G0W0 with spin-orbit coupling gives defect chalcopyrite CdIn2Se4 (I-4) a computed VBM–CBM gap of 2.00 eV. In experiments on it, the band gap is 1.3 eV (β, indirect, absorption edge).